formula, space group, system, theory, remark, result
CSnTi₂ MAX phase, -, crystal structure from r2SCAN, PBEsol + Boltzmann transport with a constant mean free path, the same calculation in r2SCAN missed its lab check; so anisotropic that a polycrystal's value can lie far from the mean, single-band carrier concentration at 295 K from the absolute value of the mean R_H 3.75 ×10²² cm⁻³; μ_H(295 K) per nm of mean free path 1.25 cm²/Vs
InGaZnO₄ in the amorphous state, -, "O atom (bonded to 3 In, 1 Ga and 1 Zn; 3.86 Å from the defect) at an O vacancy (charge 0; the missing O was bonded to 1 In, 1 Ga and 2 Zn; nearest metals Zn at 1.5 Å, Ga at 2.0 Å, Zn at 2.3 Å, In at 2.9 Å and Ga at 3.3 Å)", r²SCAN, such values missed their lab check; a learned potential made the glass, electric quadrupole coupling constant C_Q of the O-17 nucleus 1.78 MHz; quadrupolar asymmetry parameter η_Q 0.10
amorphous oxide with a metal composition of In:Ga:Zn = 2:1:2, -, "In atom (neighbours O at 2.02, 2.06, 2.07 and 2.21 Å; nearest metal Zn at 3.22 Å; 4.46 Å from the defect) at an O vacancy (charge +1; the missing O was bonded to 1 In and 3 Zn; nearest metals In at 2.2 Å, Zn at 2.2 Å, Zn at 2.3 Å, Zn at 2.5 Å and Zn at 3.7 Å)", HSE06 on r2SCAN geometries, not checked against measurements; a learned potential made the glass; it may ionize in a larger cell; this method's Ga and In couplings were 30 to 70% too small in two measured radicals; the isotropic part lacks core polarization; this form is never the stable one in HSE06, A_iso(¹¹⁵In) 73.6 MHz; principal hyperfine parameter A_ii of ¹¹⁵In (smallest in magnitude) 71.1 MHz; intermediate-magnitude principal value of the ¹¹⁵In hyperfine tensor 71.3 MHz; largest-magnitude principal value of the ¹¹⁵In hyperfine tensor 78.5 MHz
elementary step CH₃NC* → CH₃N* + C* on RuAl(100) with Al termination, -, -, RPBE//rev-vdW-DF2, -, activation energy from the adsorbed reactant 1.31 eV
a-SiO₂ with an OH site density of 4.1 sites/nm², -, "Hf(NO3)4 adsorbed, simulation cell cross-section 1.45 nm²", rev-vdW-DF2//r2SCAN+rVV10, not checked against measurements; one patch of a glass that a learned potential made; the slab has a lower form, molecular adsorption energy (negative if bound) -1.32 eV
amorphous In-Ga-Zn oxide (In:Ga:Zn = 2:2:1), -, "Zn atom (bonded to 4 O; 2.47 Å from the defect) at interstitial H (charge -1; as a hydroxyl; nearest metals Zn at 2.5 Å, In at 2.7 Å, In at 2.8 Å, Ga at 2.9 Å and Zn at 2.9 Å)", LAK on r2SCAN geometries, "such values missed their lab check; a learned potential made the glass; it may ionize in a larger cell; metals trap two of the electrons, and in HSE06 such forms are almost never as stable as charge +1; includes a lasting rearrangement of the glass", ⁶⁷Zn quadrupole coupling constant (C_Q) -20.4 MHz
bare W(110) surface, -, "reaction SiMe3(OMe) → SiMe3* + OMe* (SiMe3(OMe) = methoxytrimethylsilane), simulation cell cross-section 1.13 nm²", r2SCAN+rVV10, -, d_TS(Si–O) of the bond cleaved in the reaction 1.79 Å; lower bound on ν_imag of the transition state 97 1/cm
"polar orthorhombic (Pca21) ZrO₂ with 12.5% Ce on the cation sites, the dopants filling adjacent cation planes in turn, normal to the b axis", -, "shift-across path via Pbcm (O crosses the cation planes), homogeneous reversal, Zr₂₈Ce₄O₆₄ cell, zero stress", GGA-PBEsol, not checked against measurements, "polarization switching barrier 136.4 meV per formula unit; E_reversed − E_initial (dopants fixed in place) -0.2 meV per formula unit; ferroelectric polarization P_s along c, half of the total reversal 2P_s 72.5 μC/cm²"
4H-CSi, P6₃mc, "interstitial oxygen complexed with nitrogen replacing carbon, 4H polytype, charge +1, on the C site with 4 Si at 1.88 to 1.90 Å, atom: N with 4 Si at 1.82 to 2.03 Å and 1 O at 2.25 Å, part of the defect", PBEsol ΔSCF on r2SCAN geometries, such values missed their lab check, N 1s core-level shift with respect to N_C in the +1 charge state -0.30 eV
delta-Ni₂Si, -, "(101) surface orientation, in-plane transport direction orthogonal to [010], no grain boundaries, purely diffuse surface scattering", r2SCAN + a Boltzmann size-effect model, not checked against measurements; its bulk resistivity comes from a calculation that missed its lab check, thin-film resistivity at 295 K and 5 nm thickness 32.8 μΩ·cm; thin-film resistivity at 295 K and 10 nm thickness 25.9 μΩ·cm; thin-film resistivity at 295 K and 20 nm thickness 22.4 μΩ·cm
Te on S's site in free-standing monolayer 1T-ZrS2, -, -, r2SCAN+rVV10, "a lower bound, as the guest's own compounds aren't counted; not checked against measurements", "formation enthalpy of the neutral defect in the Zr-rich limit, with the Te chemical potential set by solid Te -1.40 eV; formation enthalpy of the neutral defect in the S-rich limit, with the Te chemical potential set by solid Te 1.20 eV"
pseudomorphic tungsten on vanadium (110), -, -, r2SCAN+rVV10, this method missed its lab check on wetting; the program warned about an electronic state; the slab's magnetism may be an artefact, "formation energy per atom of monolayer 1 relative to the unstrained bulk metal (negative = wetting) 0.21 eV; Δγ for the first monolayer, bulk-metal reference 0.55 J/m2; average energy per atom to desorb the whole first monolayer as free atoms 8.14 eV"
acid dissociation [YF₂(H₂O)₆]⁺ ⇌ [YF₂(OH)(H₂O)₅] + H⁺ in water, -, -, r2SCAN-D4/SMD//B3LYP-D4 with 12 explicit outer waters, the same calculation in ωB97M-V/SMD missed its lab check; the method's mean absolute error on like measurements is 2.6 log units, ionisation constant pKa at 25 °C 7.1
"AlN(0001), with NH2 on three in four of the top Al atoms and NH3 on the rest, carrying the product of Mo(CO)6 → Mo(CO)5* + CO", -, "H2 adsorbed, simulation cell cross-section 1.00 nm²", r2SCAN+rVV10, the polar slab has an unscreened field, shortest H_mol···H_surf contact 2.68 Å; adsorbate net charge from Bader analysis 0.00 e
pristine Ir(111), -, "surface Ir atom (bonded to H and 9 Ir; level with the adsorbate-free surface's top heavy atom; one of 2 alike) beside reacted SiH4 (split into SiH (on Ir) and 3 × H (on Ir)), surface coverage 0.98 nm⁻²", r2SCAN+rVV10, other products may be lower, bond distance R(Ir–H) 1.94 Å; length of the shortest iridium–iridium bond 2.64 Å; longest Ir–Ir bond length 2.76 Å
dissociative electron attachment to gas-phase RuI₂ yielding RuI⁻ + I, -, -, r2SCAN-D4//ωB97X-D3(BJ), not checked against measurements, thermochemical threshold at 0 K 1.33 eV
"β-Ga₂O₃ (010), clean surface", -, "reaction Ga* + ZrCl4(g) → [1 Zr in Ga's place, with 1 Cl adsorbed]* + GaCl3(g) at a top Ga atom (originally bonded to 3 O), 1.37 nm^2 surface supercell", ωB97M-V//r2SCAN+rVV10, "not checked against measurements; the surface is metastable, as it has a lower form", reaction energy ΔE of the surface conversion -2.40 eV
"La,Ta-codoped polar orthorhombic ZrO₂ (Pca2₁) with 6.25% La and 6.25% Ta on the cation sites", -, "(001) film, -2% biaxial strain, Zr₂₈La₂Ta₂O₆₄ SQS cell, single domain, axis 1 = long axis, axis 3 ∥ P (fluorite reference)", r2SCAN+rVV10, not checked against measurements, elastic constant C44 85 GPa; elastic constant C55 92 GPa; elastic constant C66 135 GPa
ferroelectric t-PbTiO₃(001) (P4mm) between (001)-oriented silver plates with no voltage across them, -, "17 cation planes thick, ending in TiO2, fcc Ag strained to fit the film, abrupt single-domain model", r2SCAN+rVV10, "the same calculation in HSE06 missed its lab check; the electrode is strained by up to 5.0%; carriers spilled into the film in r2SCAN+rVV10, so barriers and fields reflect a pinned band edge, not the interface", electron Schottky barrier height with polarization pointing away from the interface 0.69 eV; electron injection barrier at the electrode to which the polarization points -0.50 eV; p-type Schottky barrier with polarisation pointing away from the interface 1.25 eV; Schottky barrier for holes Φ_Bp (P toward the contact) 2.44 eV
the reaction CH3CH(CH3)NCHCHNC(CH)CH3* → CH3C(CH)NCHCHNC(CH3)CH3* + H* on Al/Ni-terminated NiAl(110), -, -, harmonic transition-state theory on rev-vdW-DF2, this method missed its lab check on barriers, "base-10 logarithm of the forward reaction rate constant in s⁻¹ at 200 °C 3.9; base-10 logarithm of the forward reaction rate constant in s⁻¹ at 300 °C 5.6; base-10 logarithm of the forward reaction rate constant in s⁻¹ at 400 °C 6.7; common logarithm of the rate constant of the back reaction in s⁻¹ per site, at 300 °C and unit coverages 6.8"
AlHF* on Al-terminated Al₃Ti(110), -, -, r2SCAN+rVV10//rev-vdW-DF2, the same calculation in rev-vdW-DF2 missed its lab check, formation energy with respect to solid Al and gas-phase HF -2.21 eV
gas-phase reaction CH2Br2 → CHBr2 + H, -, -, ωB97M-V//PBE0-D3(BJ), -, "bond dissociation enthalpy, ΔH_298 407.4 kJ mol⁻¹; ΔG_r at 298 K and 1 bar 370 kJ mol⁻¹; ΔG_r at 500 K and 1 bar 343 kJ mol⁻¹; ΔG_r at 700 K and 1 bar 316 kJ mol⁻¹"
coincidence interface of RuAl(110) with Ta-terminated WC-type TaN(0001), -, "6:10 coincidence cell, rotation angle 24.7°, TaN strained by 1.6% and -0.5%", GGA-PBEsol, not checked against measurements; an idealized interface, "work of cleavage in RuAl, interfacial layer retained at the interface 4.36 J/m2"
Al₇InN₈, Cm, "interstitial phosphorus, ordered alloy, elemental reference states for all atomic chemical potentials", HSE, a lower state may be missing; not checked against measurements, formation energy (E_F = E_g/2) 5.90 eV; ground-state defect charge for E_F − E_V = E_g/2 0.00 e; formation energy in the +3 charge state with the Fermi level at the valence band maximum -0.16 eV; formation energy in the +1 charge state with the Fermi level at the valence band maximum 3.81 eV; formation energy in the 0 charge state with the Fermi level at the valence band maximum 5.90 eV; formation energy in the -1 charge state with the Fermi level at the valence band maximum 9.04 eV
"cerium-doped tetragonal-phase HfO₂ (P42/nmc), doping level 6.25% of cation sites", -, "ε_xx = ε_yy = +3% referred to the polar phase's (111) plane, this phase's own lowest-energy orientation, one SQS realization, Hf₃₀Ce₂O₆₄", r2SCAN+rVV10, "the tetragonal cell is distorted, and is tetragonal only on average", ⟨Z*⟩ of Ce 5.38 e; ⟨Z*⟩ of Hf 5.20 e; ⟨Z*⟩ of O -2.60 e
zinc-blende AsGa, F-43m, "arsenic-site vacancy complexed with carbon replacing arsenic, global-minimum configuration found for each charge state", HSE, -, "formation energy relative to the unstrained crystal at -1.5% hydrostatic volume strain, charge +2, Fermi energy at the valence band edge -42 meV; formation energy relative to the unstrained crystal at +1.5% hydrostatic volume strain, charge +2, Fermi energy at the valence band edge 32 meV; formation energy shift for q = +2 at E_F = E_V under -2% in-plane biaxial strain on (001), energetically preferred orientation 20 meV; formation energy shift for q = +2 at E_F = E_V under +2% in-plane biaxial strain on (001), energetically preferred orientation 229 meV; formation energy at -1% strain under [110] uniaxial stress relative to the unstrained crystal, charge state +2, energetically most favourable orientation, Fermi level at the valence band maximum 88 meV; formation energy at +1% strain under [110] uniaxial stress relative to the unstrained crystal, charge state +2, energetically most favourable orientation, Fermi level at the valence band maximum 41 meV"
reaction TiBr4* + SiI3* → TiBr3* + SiBrI3* on Si-terminated TiSi(210) (axes b < c < a), -, -, r2SCAN+rVV10//rev-vdW-DF2, this method puts whole depositions too far uphill; an adsorbate has partly split, ΔE_rxn (species adsorbed separately) 0.30 eV
amorphous oxide with a metal composition of In:Ga:Zn = 3:1:1, -, "Zn atom (bonded to 4 O at 1.92 to 2.10 Å), sample 1, generated by quenching, no defect introduced", r²SCAN, such values missed their lab check; a learned potential made the glass, ⁶⁷Zn quadrupole coupling constant (C_Q) 29.3 MHz; quadrupolar asymmetry parameter η_Q 0.53
isolated neutral Ar–Nb diatomic system, -, lowest-energy spin-unrestricted solution found, scalar-relativistic ωB97M-V, unlike r2SCAN's, net unpaired electron count at an internuclear distance of 0.5 Å 1; net unpaired electron count at an internuclear distance of 0.8 Å 1; net unpaired electron count at an internuclear distance of 1.2 Å 3; net unpaired electron count at an internuclear distance of 1.4 Å 3; net unpaired electron count at an internuclear distance of 1.5 Å 3; net unpaired electron count at an internuclear distance of 1.6 Å 3
bare Mo(110) surface, -, "MoCl5 adsorbed on a full inhibitor layer of butylamine (bound by BuNH2 → C4H10N* + ½ H2; 5.9 per nm²), less one molecule per cell,, simulation cell cross-section 1.54 nm²", transition-state theory on r2SCAN+rVV10, "not checked against measurements; it binds more strongly between the inhibitors; the adsorbed precursor is ionized, so this holds only at about one per cell; with estimated vibrations", k_B T² d ln k_des/dT for molecular desorption at 400 °C 1.85 eV; log10 of the pre-exponential factor for molecular desorption in s⁻¹ at 400 °C 16.8; common logarithm of k_des in s⁻¹ for the molecularly adsorbed species leaving intact at 250 °C -1.0; common logarithm of k_des in s⁻¹ for the molecularly adsorbed species leaving intact at 400 °C 3.0; common logarithm of k_des in s⁻¹ for the molecularly adsorbed species leaving intact at 550 °C 5.5
TeZn, F-43m, "Shockley partial of 30° character, Burgers vector 1/6⟨112⟩, line along ⟨110⟩, glide plane (111), core structure: glide set, unreconstructed, dipole array with cores 20 Å apart", r²SCAN, this method missed its lab check, "ΔE_core per unit dislocation length, referenced to the structure most stable in r2SCAN, averaged over the Te-core and Zn-core dislocations 0.004 eV/Å"
V_O–H complex near the a-SiO₂/a-InGaZnO₄ interface, -, 0.8 Å into the a-InGaZnO₄ from interface 1, r²SCAN, one site in one model; a lower structure may be missing; the passivant doesn't stay bonded at the defect; includes a wider rearrangement of the stack; not checked against measurements, "H binding energy relative to interstitial H 4.1 Å into a-SiO₂, positive if bound, E_F at the VBM of a-InGaZnO₄ 1.16 eV; H dissociation energy to interstitial H 4.1 Å into a-SiO₂, E_F at the CBM of a-InGaZnO₄ 1.16 eV"